DFT results

TaRuB (space group Pmma), Hf substituting for Ta (11-fold site), 1 in 12 by r2SCAN+SOC (remark: doubtful: the cells may differ in a second way, such as a distortion that only some of them made, so their differences needn't come from the stated change) → density of electronic states g(E) within roughly 0.4 eV on either side of the Fermi level 0.437 states/eV per atom
Sc2TeSe (space group R3m), I substituting for Te, 7.69% I by r2SCAN meta-GGA → density of electronic states g(E) within roughly 0.4 eV on either side of the Fermi level 0.510 states/eV per atom
MnNiSe4 (space group C2/m, No. 12) by r2SCAN+rVV10 → density of electronic states g(E) within roughly 0.4 eV on either side of the Fermi level 0.421 states/eV per atom, electron spin polarization in an energy window around EF -1.15 %, largest single-site spin moment (m_max) 3.190 μ_B
D03 Fe3Ga, zirconium dopant on an iron site (next to 8 Fe), 1 in 24 by r2SCAN meta-GGA → density of electronic states g(E) within roughly 0.4 eV on either side of the Fermi level 0.752 states/eV per atom, electron spin polarization in an energy window around EF -56.10 %, total spin magnetic moment of the cell 57.83 μ_B, largest single-site spin moment (m_max) 2.832 μ_B
CoSn2 (cobalt distannide) (space group I4/mcm, No. 140), germanium dopant on a cobalt site, 1 in 8 by GGA-PBEsol → density of electronic states g(E) within roughly 0.4 eV on either side of the Fermi level 0.566 states/eV per atom
ordered NbW0.5Mo0.5S4 (space group Pm, No. 6) by OFR2 → density of electronic states g(E) within roughly 0.4 eV on either side of the Fermi level 0.483 states/eV per atom
YbNi4B (space group P6/mmm, No. 191) by SOGGA → density of electronic states g(E) within roughly 0.4 eV on either side of the Fermi level 0.848 states/eV per atom
ordered Ta1.5Nb0.5WRu (space group Pmm2, No. 25), neutral tantalum monovacancy (site 2 of 3), 32-atom cell by r2SCAN+SOC → density of electronic states g(E) within roughly 0.4 eV on either side of the Fermi level 0.535 states/eV per atom
TiHf2TaSe8 (space group P2/m, No. 10), antimony dopant on a selenium site (site 2 of 4), 1 in 16 by rVV10 → density of electronic states g(E) within roughly 0.4 eV on either side of the Fermi level 0.373 states/eV per atom
In5AlAs6 (space group P-1) by r2SCAN+rVV10 → density of electronic states g(E) within roughly 0.4 eV on either side of the Fermi level 0.466 states/eV per atom
PtAu4Ag (space group Cmmm), neutral Au-on-Pt antisite, 36-atom cell by SOGGA → density of electronic states g(E) within roughly 0.4 eV on either side of the Fermi level 0.309 states/eV per atom
Pt2Ni12Ge7 (space group P-6, No. 174) by HSE06 hybrid DFT → density of electronic states g(E) within roughly 0.4 eV on either side of the Fermi level 0.260 states/eV per atom